Computed values

tetragonal copper ruthenium silicide (CuRuSi2) (P4/mmm) (keeping the CuRuAl2 lattice) was studied in r²SCAN, where its avg. NN distance rNN equals 2.554 angstrom and its average distance from the Si site to its 14 nearest neighbors equals 2.747 angstrom.
Li3Au8 (C2/m) (on the lattice of Pd3Au8) was studied in r²SCAN, where its avg. NN distance rNN equals 2.838 angstrom and its average distance from the Li site to its 12 nearest neighbors equals 2.875 angstrom.
Within r²SCAN, tetragonal Y-Li-In compound Y5LiIn4 (P4/mmm) (uniaxial strain ∥ [100]: +2.4%, transverse dimensions constant) is found to have an avg. NN distance rNN of 3.256 angstrom, a shortest In nearest-neighbour distance of 3.223 angstrom and a distance from indium to the furthest atom in its first coordination sphere of 4.042 angstrom.
orthorhombic barium calcium cadmium antimonide (BaCaCdSb2) (Cmc2_1) (uniaxial strain ∥ [100]: +3%, transverse dimensions constant) was studied in HSE, where its avg. NN distance rNN equals 3.109 angstrom, its shortest Ca nearest-neighbour distance equals 3.197 angstrom and its distance from calcium to the furthest atom in its first coordination sphere equals 3.486 angstrom.